Al2CuMo (P4/mmm, no. 123) by r²SCAN+SOC -> magnetic moment 0.16 μB per atom
CaMnSn (P4/nmm, no. 129) by PBEsol -> magnetic moment 0.00 μB per atom